Relaxed structures from a DFT study of Au at the Σ5 (001) twist grain boundary in fcc Cu

They can include metastable forms and reference structures, such as a clean host or a free molecule. Learned potentials proposed many of the starting structures, and made any amorphous part.

A periodic cell (AuCu149), relaxed in r2SCAN with the first 20 atoms held:
150
Lattice="5.6536 5.6536 0 -5.6536 5.6536 0 -2.8221 -0.5261 27.4167" pbc="T T T"
Cu 0.778 2.521 0.184
Cu -0.217 4.824 0.183
Cu -3.695 6.005 0.18
Cu 1.959 6.004 0.18
Cu -1.391 6.999 0.187
Cu 4.263 6.999 0.187
Cu 0.778 8.175 0.184
Cu -0.217 10.479 0.183
Cu -1.39 2.632 25.441
Cu -3.695 3.625 25.447
Cu -5.87 4.803 25.442
Cu -0.216 4.804 25.442
Cu -4.876 7.107 25.445
Cu 0.778 7.106 25.445
Cu -1.39 8.286 25.441
Cu -3.695 9.279 25.447
Cu -2.543 0.307 25.665
Cu -2.543 5.96 25.665
Cu -5.37 3.142 27.379
Cu 0.284 3.142 27.379
Cu -0.861 3.121 1.918
Cu -4.203 4.232 1.913
Cu 1.451 4.232 1.913
Cu -1.976 5.348 1.916
Cu 3.678 5.348 1.916
Cu -3.088 7.658 1.917
Cu 2.566 7.658 1.916
Cu -0.861 8.774 1.918
Cu 0.297 0.849 1.979
Cu 0.297 6.503 1.979
Cu -1.395 1.418 3.716
Cu 0.874 2.557 3.715
Cu -2.519 3.68 3.725
Cu 3.134 3.68 3.726
Cu -0.257 4.802 3.714
Cu -3.642 5.94 3.715
Cu 2.012 5.94 3.715
Cu -1.396 7.072 3.716
Cu 0.875 8.211 3.715
Cu -0.257 10.456 3.715
Cu 0.32 0.854 5.495
Cu -0.809 3.116 5.504
Cu -4.203 4.25 5.506
Cu 1.45 4.252 5.504
Cu -1.939 5.377 5.504
Cu 3.715 5.379 5.505
Cu 0.319 6.508 5.494
Cu -3.075 7.64 5.503
Cu 2.581 7.641 5.503
Cu -0.81 8.77 5.503
Cu -1.362 1.422 7.287
Cu 0.897 2.556 7.287
Cu -2.49 3.684 7.287
Cu -0.231 4.818 7.296
Cu -3.625 5.947 7.287
Cu 2.026 5.951 7.286
Cu -1.365 7.075 7.282
Cu 0.896 8.207 7.283
Cu -2.494 9.342 7.283
Cu -0.231 10.47 7.294
Cu -3.046 1.993 9.067
Cu -0.782 3.117 9.081
Cu -4.17 4.241 9.072
Cu 1.484 4.263 9.076
Cu -1.921 5.383 9.077
Cu 3.731 5.385 9.074
Cu -5.305 6.517 9.074
Cu 0.338 6.529 9.076
Cu -3.044 7.652 9.062
Cu -0.793 8.77 9.069
Cu -5.86 4.797 10.814
Cu -0.205 4.848 10.819
Cu -1.35 1.413 10.863
Cu 0.987 2.553 10.856
Cu -2.492 3.659 10.881
Cu -3.591 5.957 10.856
Cu 2.061 5.997 10.875
Cu -1.386 7.115 10.883
Cu 0.924 8.199 10.882
Cu -2.475 9.349 10.893
Cu -4.177 4.273 12.629
Cu -1.933 5.396 12.624
Cu 3.812 5.367 12.629
Cu -5.273 6.404 12.605
Cu 0.259 6.513 12.628
Cu 1.557 4.43 12.671
Cu -0.724 8.805 12.658
Au -0.666 3.114 12.755
Cu -3.123 1.957 12.882
Cu -3.065 7.685 12.854
Cu -5.967 4.817 14.595
Cu -0.326 4.901 14.654
Cu 1.958 3.63 14.839
Cu -3.693 3.674 14.846
Cu 2.966 5.914 14.782
Cu -2.697 5.975 14.786
Cu -4.888 7.146 14.811
Cu 0.821 7.165 14.816
Cu -1.487 8.153 14.805
Cu -1.568 2.473 14.94
Cu -2.016 9.903 16.548
Cu -0.905 0.808 16.566
Cu -3.193 1.971 16.643
Cu 0.211 3.143 16.572
Cu -2.023 4.287 16.567
Cu -4.323 5.385 16.557
Cu 1.335 5.372 16.563
Cu -0.896 6.507 16.554
Cu -3.169 7.634 16.608
Cu 0.211 8.804 16.565
Cu -1.458 2.556 18.348
Cu -3.726 3.699 18.356
Cu 1.93 3.689 18.352
Cu -5.985 4.814 18.368
Cu -0.332 4.821 18.363
Cu -2.592 5.949 18.358
Cu 3.06 5.931 18.36
Cu -4.865 7.078 18.355
Cu 0.783 7.08 18.366
Cu -1.458 8.213 18.355
Cu -0.888 0.864 20.138
Cu -3.148 1.992 20.127
Cu 0.245 3.123 20.144
Cu -2.014 4.252 20.135
Cu -4.278 5.386 20.138
Cu 1.375 5.382 20.138
Cu -0.89 6.518 20.143
Cu -3.15 7.648 20.131
Cu -2.015 9.905 20.141
Cu -5.408 3.124 20.151
Cu -2.571 0.299 21.911
Cu -1.447 2.559 21.921
Cu -3.691 3.69 21.919
Cu -5.962 4.83 21.923
Cu -0.309 4.828 21.922
Cu -2.572 5.952 21.912
Cu -4.831 7.076 21.921
Cu 0.824 7.075 21.921
Cu -1.448 8.213 21.924
Cu -3.693 9.344 21.921
Cu -3.113 1.972 23.715
Cu -5.382 3.127 23.652
Cu 0.271 3.127 23.653
Cu -2.003 4.283 23.715
Cu -4.228 5.398 23.715
Cu 1.426 5.398 23.715
Cu -6.54 6.51 23.716
Cu -0.886 6.509 23.716
Cu -3.114 7.625 23.716
Cu -2.002 9.937 23.715

A periodic cell (AuCu149), relaxed in r2SCAN with the first 20 atoms held:
150
Lattice="5.6536 5.6536 0 -5.6536 5.6536 0 -2.8221 -0.5261 27.4167" pbc="T T T"
Cu 0.778 2.521 0.184
Cu -0.217 4.824 0.183
Cu -3.695 6.005 0.18
Cu 1.959 6.004 0.18
Cu -1.391 6.999 0.187
Cu 4.263 6.999 0.187
Cu 0.778 8.175 0.184
Cu -0.217 10.479 0.183
Cu -1.39 2.632 25.441
Cu -3.695 3.625 25.447
Cu -5.87 4.803 25.442
Cu -0.216 4.804 25.442
Cu -4.876 7.107 25.445
Cu 0.778 7.106 25.445
Cu -1.39 8.286 25.441
Cu -3.695 9.279 25.447
Cu -2.543 0.307 25.665
Cu -2.543 5.96 25.665
Cu -5.37 3.142 27.379
Cu 0.284 3.142 27.379
Cu -0.876 3.118 1.916
Cu -4.216 4.229 1.913
Cu 1.437 4.229 1.913
Cu -1.99 5.345 1.914
Cu 3.663 5.345 1.914
Cu -3.102 7.655 1.916
Cu 2.551 7.655 1.916
Cu -0.876 8.771 1.915
Cu 0.283 0.847 1.978
Cu 0.283 6.5 1.977
Cu -1.423 1.414 3.713
Cu 0.845 2.553 3.713
Cu -2.546 3.675 3.724
Cu 3.106 3.675 3.723
Cu -0.286 4.797 3.714
Cu -3.669 5.934 3.713
Cu 1.984 5.934 3.713
Cu -1.423 7.066 3.713
Cu 0.845 8.205 3.713
Cu -0.286 10.45 3.708
Cu 0.279 0.845 5.488
Cu -0.849 3.108 5.503
Cu -4.247 4.241 5.498
Cu 1.41 4.244 5.504
Cu -1.981 5.368 5.504
Cu 3.676 5.371 5.498
Cu 0.276 6.501 5.493
Cu -3.115 7.633 5.497
Cu 2.539 7.632 5.497
Cu -0.852 8.765 5.498
Cu -1.412 1.405 7.279
Cu 0.85 2.54 7.279
Cu -2.553 3.667 7.281
Cu -0.286 4.807 7.294
Cu -3.688 5.933 7.279
Cu 1.977 5.946 7.278
Cu -1.425 7.07 7.278
Cu 0.837 8.205 7.279
Cu -2.542 9.334 7.282
Cu -0.286 10.461 7.296
Cu -0.855 3.061 9.047
Cu 1.455 4.24 9.047
Cu -2.034 5.374 9.046
Cu 0.279 6.552 9.048
Cu -4.251 4.219 9.085
Cu 3.673 5.395 9.085
Cu -5.354 6.499 9.086
Cu -3.115 7.633 9.075
Cu 2.538 7.633 9.075
Cu -0.876 8.768 9.085
Cu -5.944 4.807 10.828
Cu -1.391 1.436 10.908
Cu 0.933 2.487 10.925
Cu -2.611 3.586 10.924
Au -0.292 4.808 10.873
Cu -3.66 5.908 10.907
Cu 2.031 6.029 10.926
Cu -1.511 7.13 10.928
Cu 0.812 8.178 10.906
Cu -2.571 9.36 10.905
Cu -4.318 4.238 12.647
Cu -0.857 8.835 12.649
Cu -0.693 3.055 12.745
Cu 1.462 4.401 12.741
Cu -2.046 5.209 12.749
Cu 3.735 5.376 12.652
Cu -5.374 6.435 12.651
Cu 0.117 6.561 12.746
Cu -3.114 1.986 12.901
Cu -3.115 7.639 12.902
Cu -5.94 4.822 14.608
Cu -0.285 4.821 14.637
Cu -3.603 3.707 14.821
Cu 3.036 5.948 14.824
Cu -4.818 7.16 14.819
Cu -1.408 8.146 14.826
Cu -1.471 2.496 14.864
Cu 2.047 3.643 14.86
Cu -2.612 6.01 14.862
Cu 0.898 7.157 14.857
Cu -0.849 0.836 16.566
Cu -3.113 1.999 16.635
Cu 0.263 3.148 16.573
Cu -1.963 4.279 16.574
Cu -4.275 5.391 16.565
Cu 1.393 5.373 16.572
Cu -0.83 6.504 16.573
Cu -3.113 7.652 16.635
Cu 0.281 8.816 16.566
Cu -1.948 9.915 16.568
Cu -1.409 2.565 18.362
Cu -3.678 3.706 18.363
Cu 1.976 3.699 18.362
Cu -5.937 4.825 18.374
Cu -0.283 4.825 18.372
Cu 3.109 5.945 18.361
Cu -2.546 5.951 18.361
Cu -4.82 7.087 18.363
Cu 0.84 7.088 18.363
Cu -1.403 8.22 18.363
Cu -0.852 0.869 20.144
Cu -3.112 1.998 20.133
Cu -1.978 4.259 20.143
Cu -4.241 5.392 20.144
Cu 1.413 5.39 20.143
Cu -0.85 6.523 20.144
Cu -3.112 7.653 20.133
Cu -1.978 9.912 20.143
Cu -5.37 3.129 20.154
Cu 0.283 3.13 20.153
Cu -2.546 0.303 21.914
Cu -1.423 2.563 21.925
Cu -3.666 3.694 21.924
Cu -5.937 4.833 21.926
Cu -0.283 4.833 21.926
Cu -2.546 5.957 21.914
Cu -4.805 7.08 21.924
Cu 0.849 7.08 21.924
Cu -1.422 8.216 21.925
Cu -3.667 9.348 21.924
Cu -3.101 1.974 23.717
Cu -5.37 3.129 23.655
Cu 0.284 3.129 23.655
Cu -1.989 4.285 23.717
Cu -4.215 5.4 23.718
Cu 1.439 5.4 23.718
Cu -6.527 6.512 23.716
Cu -0.873 6.512 23.716
Cu -3.101 7.627 23.717
Cu -1.989 9.939 23.717

A slab (AuCu149), relaxed in r2SCAN with the first 20 atoms held:
150
Lattice="5.6536 5.6536 0 -5.6536 5.6536 0 0 0 38.16" pbc="T T F"
Cu 0.785 1.468 17.111
Cu -1.386 2.646 17.111
Cu 1.963 3.638 17.111
Cu -0.207 4.817 17.111
Cu 0.785 7.121 17.111
Cu -1.386 8.3 17.111
Cu 1.963 9.292 17.111
Cu -0.207 10.47 17.111
Cu -2.538 5.969 17.332
Cu 3.116 5.969 17.332
Cu 0.289 3.142 19.046
Cu 0.289 8.796 19.046
Cu -3.035 4.294 19.266
Cu 2.619 4.294 19.266
Cu -0.863 5.473 19.266
Cu 4.791 5.473 19.266
Cu -4.213 6.466 19.266
Cu 1.441 6.465 19.266
Cu -2.042 7.644 19.266
Cu 3.612 7.644 19.266
Cu 0.854 1.446 6.491
Cu -1.407 2.577 6.491
Cu -3.669 3.708 6.491
Cu 1.985 3.708 6.491
Cu -0.277 4.839 6.491
Cu -2.538 5.969 6.491
Cu 3.116 5.969 6.491
Cu 0.854 7.1 6.491
Cu -1.407 8.23 6.491
Cu -0.277 10.492 6.491
Cu -0.842 0.881 8.222
Cu 0.289 3.142 8.222
Cu -1.972 4.273 8.222
Cu 3.681 4.273 8.222
Cu -4.234 5.404 8.222
Cu 1.419 5.404 8.222
Cu -0.842 6.535 8.222
Cu -3.104 7.666 8.222
Cu 2.55 7.666 8.222
Cu 0.289 8.796 8.222
Cu 0.853 1.447 10.015
Cu -1.407 2.578 10.015
Cu -3.669 3.707 10.015
Cu 1.984 3.707 10.015
Cu -0.276 4.838 10.015
Cu -2.538 5.969 10.013
Cu 3.116 5.969 10.013
Cu 0.853 7.101 10.015
Cu -1.407 8.232 10.015
Cu -0.276 10.491 10.015
Cu -0.842 0.882 11.798
Cu 0.289 3.142 11.808
Cu -1.971 4.273 11.798
Cu 3.682 4.273 11.798
Cu -4.234 5.402 11.798
Cu 1.42 5.402 11.798
Cu -0.842 6.536 11.798
Cu -3.105 7.665 11.798
Cu 2.549 7.665 11.798
Cu 0.289 8.796 11.808
Cu 0.854 1.438 13.584
Cu -1.415 2.577 13.583
Cu -3.661 3.708 13.583
Cu 1.993 3.708 13.583
Cu -0.277 4.846 13.583
Cu -2.538 5.969 13.573
Cu 3.116 5.969 13.573
Cu 0.854 7.092 13.583
Cu -1.415 8.23 13.583
Cu -0.277 10.5 13.584
Cu 0.289 3.142 15.318
Cu 0.289 8.796 15.318
Cu -0.867 0.871 15.381
Cu -1.982 4.298 15.381
Cu 3.671 4.298 15.381
Cu -4.209 5.413 15.381
Cu 1.445 5.413 15.381
Cu -0.867 6.525 15.381
Cu -3.094 7.64 15.381
Cu 2.56 7.64 15.381
Cu -0.267 1.471 21
Cu 1.96 2.587 21.001
Cu -1.383 3.698 21.001
Cu -4.809 4.813 21.001
Cu 0.844 4.814 21
Cu -0.267 7.125 21
Cu 1.96 8.24 21.001
Cu -1.383 9.352 21.001
Cu -2.538 5.969 21.064
Cu 3.116 5.969 21.064
Cu -1.972 2.019 22.802
Cu 0.289 3.143 22.812
Cu -3.104 4.266 22.802
Cu 2.549 4.265 22.801
Cu -0.834 5.404 22.802
Cu 4.82 5.403 22.802
Cu -4.242 6.536 22.802
Cu 1.411 6.535 22.802
Cu -1.971 7.673 22.802
Cu 0.289 8.796 22.812
Cu -0.278 1.447 24.591
Cu 1.985 2.577 24.592
Cu -1.408 3.709 24.592
Cu -4.797 4.839 24.592
Cu 0.855 4.839 24.592
Cu -2.538 5.97 24.582
Cu 3.115 5.969 24.582
Cu -0.278 7.1 24.595
Cu 1.984 8.229 24.592
Cu -1.407 9.363 24.592
Cu -1.974 2.01 26.376
Cu 0.288 3.142 26.378
Cu -3.102 4.274 26.379
Cu 2.551 4.274 26.379
Cu -0.844 5.404 26.378
Cu 4.811 5.406 26.376
Cu -4.234 6.535 26.376
Cu 1.421 6.532 26.378
Cu -1.975 7.666 26.378
Cu 0.29 8.798 26.38
Cu -0.277 1.446 28.171
Cu 1.981 2.578 28.172
Cu -1.408 3.705 28.172
Cu -4.799 4.843 28.171
Cu 0.852 4.838 28.167
Cu -2.539 5.972 28.168
Cu 3.119 5.969 28.173
Cu -0.277 7.1 28.166
Cu 1.986 8.229 28.167
Cu -1.405 9.364 28.167
Cu -1.986 2.01 29.969
Cu 0.286 3.156 29.969
Cu -3.104 4.274 29.965
Cu 2.549 4.273 29.965
Cu -0.85 5.409 29.963
Cu 4.815 5.391 29.969
Cu -4.222 6.538 29.969
Cu 1.414 6.527 29.963
Cu -1.968 7.675 29.963
Cu 0.297 8.792 29.963
Cu 2.04 2.622 31.729
Cu -1.452 3.764 31.729
Cu -4.756 4.783 31.729
Cu 0.829 4.843 31.707
Cu 3.06 5.926 31.728
Cu -2.535 5.994 31.706
Cu -0.276 7.101 31.703
Cu 1.981 8.207 31.706
Cu -1.383 9.358 31.707
Au -0.277 1.448 31.935

A slab (AuCu150), relaxed in r2SCAN with the first 20 atoms held:
151
Lattice="5.6536 5.6536 0 -5.6536 5.6536 0 0 0 38.16" pbc="T T F"
Cu 0.785 1.468 17.111
Cu -1.386 2.646 17.111
Cu 1.963 3.638 17.111
Cu -0.207 4.817 17.111
Cu 0.785 7.121 17.111
Cu -1.386 8.3 17.111
Cu 1.963 9.292 17.111
Cu -0.207 10.47 17.111
Cu -2.538 5.969 17.332
Cu 3.116 5.969 17.332
Cu 0.289 3.142 19.046
Cu 0.289 8.796 19.046
Cu -3.035 4.294 19.266
Cu 2.619 4.294 19.266
Cu -0.863 5.473 19.266
Cu 4.791 5.473 19.266
Cu -4.213 6.466 19.266
Cu 1.441 6.465 19.266
Cu -2.042 7.644 19.266
Cu 3.612 7.644 19.266
Cu 0.854 1.446 6.49
Cu -1.407 2.576 6.49
Cu -3.669 3.708 6.49
Cu 1.985 3.708 6.49
Cu -0.277 4.839 6.49
Cu -2.538 5.969 6.49
Cu 3.116 5.969 6.49
Cu 0.854 7.099 6.49
Cu -1.408 8.23 6.49
Cu -0.277 10.492 6.49
Cu -0.842 0.881 8.221
Cu 0.289 3.142 8.22
Cu -1.973 4.272 8.221
Cu 3.681 4.272 8.221
Cu -4.234 5.403 8.221
Cu 1.419 5.403 8.221
Cu -0.842 6.535 8.221
Cu -3.104 7.666 8.221
Cu 2.55 7.665 8.221
Cu 0.289 8.796 8.221
Cu 0.853 1.447 10.014
Cu -1.406 2.578 10.014
Cu -3.67 3.706 10.014
Cu 1.984 3.707 10.015
Cu -0.276 4.838 10.014
Cu -2.538 5.969 10.012
Cu 3.116 5.969 10.013
Cu 0.853 7.1 10.014
Cu -1.407 8.231 10.014
Cu -0.276 10.491 10.014
Cu -0.842 0.882 11.798
Cu 0.289 3.142 11.808
Cu -1.971 4.273 11.797
Cu 3.683 4.273 11.798
Cu -4.234 5.402 11.797
Cu 1.419 5.402 11.798
Cu -0.842 6.536 11.798
Cu -3.105 7.665 11.798
Cu 2.549 7.665 11.798
Cu 0.289 8.796 11.808
Cu 0.854 1.438 13.584
Cu -1.416 2.577 13.584
Cu -3.66 3.708 13.583
Cu 1.993 3.708 13.583
Cu -0.277 4.846 13.584
Cu -2.538 5.969 13.573
Cu 3.116 5.969 13.573
Cu 0.855 7.092 13.584
Cu -1.415 8.23 13.583
Cu -0.276 10.5 13.583
Cu 0.289 3.142 15.318
Cu 0.289 8.796 15.318
Cu -0.867 0.871 15.381
Cu -1.982 4.298 15.382
Cu 3.671 4.298 15.381
Cu -4.209 5.413 15.382
Cu 1.445 5.413 15.381
Cu -0.867 6.525 15.381
Cu -3.094 7.64 15.381
Cu 2.56 7.64 15.382
Cu -0.267 1.472 20.999
Cu 1.961 2.586 21.003
Cu -1.384 3.699 21.002
Cu -4.808 4.813 21.002
Cu 0.844 4.813 21.002
Cu -0.266 7.125 20.999
Cu 1.961 8.241 21.002
Cu -1.382 9.352 21.002
Cu -2.539 5.968 21.065
Cu 3.116 5.97 21.065
Cu -1.97 2.019 22.805
Cu 0.288 3.141 22.812
Cu -3.104 4.266 22.81
Cu 2.55 4.265 22.802
Cu -0.833 5.404 22.804
Cu 4.821 5.404 22.802
Cu -4.243 6.536 22.805
Cu 1.41 6.536 22.802
Cu -1.971 7.672 22.803
Cu 0.289 8.795 22.814
Cu -0.278 1.446 24.6
Cu 1.985 2.577 24.593
Cu -1.404 3.709 24.595
Cu -4.8 4.838 24.595
Cu 0.857 4.838 24.593
Cu -2.537 5.971 24.584
Cu 3.116 5.967 24.582
Cu -0.278 7.1 24.6
Cu 1.985 8.227 24.594
Cu -1.408 9.363 24.593
Cu -1.976 2.012 26.38
Cu 0.29 3.143 26.383
Cu -3.102 4.274 26.375
Cu 2.552 4.274 26.384
Cu -0.844 5.403 26.38
Cu 4.81 5.404 26.381
Cu -4.231 6.532 26.38
Cu 1.422 6.532 26.381
Cu -1.974 7.665 26.382
Cu 0.291 8.798 26.381
Cu -0.276 1.446 28.169
Cu 1.986 2.573 28.17
Cu -1.409 3.7 28.173
Cu -4.796 4.845 28.173
Cu 0.851 4.839 28.169
Cu -2.53 5.966 28.174
Cu 3.116 5.973 28.171
Cu -0.276 7.099 28.169
Cu 1.978 8.232 28.173
Cu -1.403 9.361 28.17
Cu 2.55 4.273 29.95
Cu -1.981 1.999 29.975
Cu 0.296 3.143 29.97
Cu -3.103 4.272 29.957
Cu -0.828 5.394 29.975
Cu 4.805 5.403 29.97
Cu -4.225 6.547 29.975
Cu 1.42 6.527 29.97
Cu -1.972 7.672 29.97
Cu 0.277 8.805 29.975
Cu -0.276 1.446 31.699
Cu 1.981 2.529 31.745
Cu -1.425 3.689 31.7
Cu 0.807 4.842 31.747
Cu -4.78 4.856 31.7
Cu -2.519 5.95 31.699
Cu 3.121 6.016 31.745
Cu -0.275 7.099 31.699
Cu 1.967 8.249 31.7
Cu -1.358 9.357 31.746
Au 2.552 4.272 33.507
